- ordered Cd0.2Zn0.8S (#82), (312) slab: r2SCAN+rVV10 ionisation potential from a semi-local functional 6.33 eV, electron affinity at the semilocal level 3.95 eV
- MgRb2O2 (#72), (110) slab: r2SCAN+rVV10 ionisation potential from a semi-local functional 1.58 eV, electron affinity at the semilocal level -1.65 eV